First-principles data

1. monolayer puckered GeSe (free-standing) containing Sb_Ge: rev-vdW-DF2 (remark: one charge is never the lowest in HSE06 (negative U); such values missed their lab check) transition level above valence band (+1/0) 0.61 eV, transition level below conduction band (+1/0) 0.58 eV, transition level relative to the vacuum level (+1/0) -4.10 eV, transition level above valence band (0/-1) 0.84 eV, transition level below conduction band (0/-1) 0.35 eV, transition level relative to the vacuum level (0/-1) -3.87 eV
2. zincblende GeSi, substitutional Re on the Si site: HSE06 hybrid DFT (remark: spin-orbit coupling matters here, and is left out; less sure for a partly filled d or f shell; a charge may not be stable) transition level above valence band (+1/0) 0.06 eV, transition level below conduction band (+1/0) 1.03 eV
3. β-Si3N4(0001) with 6.0 NH2 and 6.0 NH per nm², band of the N-H stretch of hydrogen-bonded NH2 bonded to two Si (the lower in wavenumber of 2 such; one mode per cell) at the reacting site before the step N-MoF5* + N2H4 → N-MoF4(NHNH2)* + HF (earlier: MoF6 binds at N-H and loses F as HF; one surface proton had also moved), 1.5 nm² cell: r2SCAN+rVV10 mean length of the stretching bonds 1.049 Å, Cartesian force constant between the bond's two atoms (along the bond) 28.6 eV/Å², hydrogen-bond length from H to N 1.95 Å
4. reaction Mo(CH2CHCH2)Cp(CO)2* → MoCp(CO)2* + CH2CHCH2* on Mo(110) precovered with 1.1 (Cp) per nm², surface cell area 1.75 nm²: r2SCAN+rVV10//rev-vdW-DF2 (remark: the same calculation in rev-vdW-DF2 missed its lab check on clean surfaces' barriers; it may split as it lands; the saddle has no imaginary mode on a rigid slab) activation barrier from the adsorbed reactant 0.12 eV
5. low-density amorphous InGaZnO4 (4.75 g/cm³), In atom (bonded to 4 O; 3.31 Å from the defect) at interstitial H (charge -1; as H on metal; nearest metals In at 1.8 Å, Ga at 2.7 Å, Zn at 2.8 Å, Ga at 3.1 Å and In at 3.3 Å): LAK on r2SCAN geometries (remark: such values missed their lab check, which had only other elements; a learned potential made the glass; usually not the lowest form at this charge) quadrupole coupling C_Q of ¹¹⁵In 218 MHz
6. SiH3OC(CH3)(CHC(CH3)(O))* → SiH2OC(CH3)(CHC(CH3)(O))* + H* on Cu(111): r2SCAN+rVV10//rev-vdW-DF2 (remark: the same calculation in rev-vdW-DF2 missed its lab check; it probably has a faster way to split; the top lies below the separated reactants or products) energy of the transition state relative to the gas-phase reactant -1.28 eV
7. In-Ga-O in the amorphous phase (In:Ga at. ratio 1:1), In atom (bonded to 5 O; 2.97 Å from the defect) at interstitial H (charge -1; as a hydroxyl; nearest metals In at 2.7 Å, In at 2.7 Å, Ga at 2.9 Å, In at 3.0 Å and In at 3.0 Å): r2SCAN meta-GGA (remark: not checked against measurements; a learned potential made the glass; metals trap two of the electrons, and in HSE06 such forms are almost never as stable as charge +1; without the cell's charged background, about 0.2 eV higher per unit of positive charge; with the core hole its sign may differ) initial-state In 1s binding-energy shift (relative to its element's mean in the defect-free film) -0.28 eV, initial-state In 1s binding-energy shift (relative to the same atom without the defect) 0.02 eV
8. c-silicon, defect pair of a substitutional As atom and the C interstitial, charge 0, spin 1/2, about Cs symmetry, nucleus: Si with 3 Si at 2.31 to 2.37 Å and 1 As at 2.34 Å, 3.36 Å from the atom with the most spin, mean of 2 alike: DD-PBE0 on HSE06 geometries (remark: sensitive to the k-mesh; the isotropic part lacks core polarization) isotropic ²⁹Si hyperfine coupling a -34.2 MHz, axial ²⁹Si hyperfine coupling b (A∥ = a + 2b) -5.24 MHz